Simulation summary

1. Mo/o-Hf₀.₅Zr₀.₅O₂/Mo stack in short circuit ((001)-oriented Pca2_1 film, (110)-oriented metal), 8 cation planes thick, ordered alloy, bcc Mo strained to fit the film, abrupt single-domain model, polarization counted from cubic fluorite, with Sc in place of all the outermost cations and 1/2 O removed for each outermost cation at its top interface, at the top electrode: LDA on r2SCAN+rVV10 geometries (remark: the same calculation in r2SCAN+rVV10 missed its lab check; includes any change in the interface's bonding) change in electron Schottky barrier height on polarization reversal (P away from minus toward the electrode) 1.58 eV
2. a shorted capacitor of wurtzite Al0.67Sc0.33N (0001) between Mo(110) electrodes, 8 cation planes thick, ordered alloy with zigzag chains of the rarer cation, bcc Mo strained to fit the film, single domain, with Mg in place of all the outermost cations at its top interface, at the bottom electrode: PBEsol on r2SCAN+rVV10 geometries (remark: the same calculation in r2SCAN+rVV10 missed its lab check; an interface reacted; includes any change in the interface's bonding) change in electron Schottky barrier height on polarization reversal (P away from minus toward the electrode) -0.47 eV
3. polar o-phase (Pca21) Hf₀.₅Zr₀.₅O₂ (111) layer between two grounded Ir (111) contacts, 6 cation planes thick, ordered alloy, fcc Ir strained to fit the film, abrupt single-domain model, polarization counted from cubic fluorite, with 1/2 F added for each outermost cation at its top interface, at the top electrode: LDA on r2SCAN+rVV10 geometries (remark: the same calculation in r2SCAN+rVV10 missed its lab check; includes any change in the interface's bonding) change in electron Schottky barrier height on polarization reversal (P away from minus toward the electrode) -0.10 eV